First-principles data

Cu8Al in C2/m; r2SCAN (remark: doubtful); density of states within about 0.2 eV of the Fermi level 0.284 states/eV per atom
SnGePb4 in Cm, -1% uniaxial strain along [010]; r2SCAN; theoretical band gap 0.00 eV
BPH5Br in Cmc21; r²SCAN+D3(BJ) (remark: doubtful); hole mass (harmonic mean over directions) 3.049 m_e
MgCdB4 in Cm; r²SCAN-L; theoretical band gap 0.00 eV